First-principles data

Calculations on CuTiSb in I4/mmm, tetragonal with WC yield a calculated bandgap of 0.00 eV.
With HSE06, we obtain for Ga2NbZr3C2 in P3m1, trigonal a calculated bandgap of 0.00 eV.